isolated He⁰–Zn⁰ atom pair, lowest state found, V(r)/(Z_1Z_2e²/4πε_0r) | scalar-relativistic r2SCAN (remark: not checked against measurements) | screening function at an interatomic distance of 0.05 Å 0.681 | screening function at an interatomic distance of 0.07 Å 0.599 | screening function at an interatomic distance of 0.1 Å 0.502 | screening function at an interatomic distance of 0.125 Å 0.440 | screening function at an interatomic distance of 0.15 Å 0.387 | screening function at an interatomic distance of 0.2 Å 0.298